Simulation summary

* CdHg$_2$Zn$_2$S$_5$ [Imm2]: Stillinger-Weber (force field) lowest optical phonon at the zone centre (negative if imaginary) 44.43 cm⁻¹
* MgLaCu$_2$ [Fm$\bar{3}$m]: HSE12s lowest optical phonon at the zone centre (negative if imaginary) 61.40 cm⁻¹
* Cd$_4$HgSTe$_4$ [R3m]: PET-OMAD-S (machine-learned potential) lowest optical phonon at the zone centre (negative if imaginary) 17.58 cm⁻¹, mean lattice thermal conductivity at 300 K 1.087 W/(m K), lattice thermal conductivity across the c axis at 300 K 1.206 W/(m K), mean lattice thermal conductivity at 300 K with a single isotope of each element 1.095 W/(m K)
* CaIrMnSi2 [I-4m2]: r2SCAN lowest optical phonon at the zone centre (negative if imaginary) 161.8 cm⁻¹
* In$_3$AlP$_3$Sb [R3m]: MACE-MPA-0 (machine-learned potential) lowest optical phonon at the zone centre (negative if imaginary) 36.65 cm⁻¹
* HfRuSn [F$\bar{4}$3m]: LDA lowest optical phonon at the zone centre (negative if imaginary) 150.0 cm⁻¹
* CsRbLi$_2$Zn$_2$O$_4$ [C222], +1% [001] uniaxial strain: r2SCAN+D3(BJ)-ATM lowest optical phonon at the zone centre (negative if imaginary) 52.06 cm⁻¹, mean electronic relative permittivity 3.426, long-wavelength refractive index (mean over directions) 1.851
* CsCaP [P4/nmm]: BEEF-vdW lowest optical phonon at the zone centre (negative if imaginary) 49.58 cm⁻¹
* CsRbLi$_4$Br$_6$ [C2/m]: PET-MAD-S 1.6 (machine-learned potential) lowest optical phonon at the zone centre (negative if imaginary) -26.39 cm⁻¹
* InAlP$_2$ [P$\bar{4}$m2], +3% biaxial strain parallel to (100): PBEsol lowest optical phonon at the zone centre (negative if imaginary) 61.75 cm⁻¹
* BaAuGaSn$_2$ [I4mm]: PBEsol lowest optical phonon at the zone centre (negative if imaginary) 57.36 cm⁻¹, resistivity from phonons at 300 K (in the basal plane) 14.90 μΩ cm, resistivity from phonons at 300 K (along c) 33.95 μΩ cm, electron-phonon coupling constant λ 0.392, electrons' mean free path at 300 K 10.01 nm
* Zn5SSe4 [R3m], +2.4% biaxial strain in the (11-20) plane: r2SCAN lowest optical phonon at the zone centre (negative if imaginary) 39.36 cm⁻¹
* Sn$_2$Ge$_3$S$_2$Te$_3$ [Cm], -0.5% [100] uniaxial strain: PET-MAD-S 1.6 (machine-learned potential) lowest optical phonon at the zone centre (negative if imaginary) 37.83 cm⁻¹
* AcAg2BS4 [I222], -3.6% uniaxial strain along [100]: PBEsol lowest optical phonon at the zone centre (negative if imaginary) 40.70 cm⁻¹
* cobalt monoboride [Cmcm]: HSE06 lowest optical phonon at the zone centre (negative if imaginary) 161.2 cm⁻¹
* GaAlB$_2$N$_4$ [R3m], pressurized to 9 GPa: PBEsol lowest optical phonon at the zone centre (negative if imaginary) 114.9 cm⁻¹, mean lattice thermal conductivity at 300 K 49.88 W/(m K), lattice thermal conductivity across the c axis at 300 K 62.26 W/(m K), mean lattice thermal conductivity at 300 K with a single isotope of each element 52.60 W/(m K)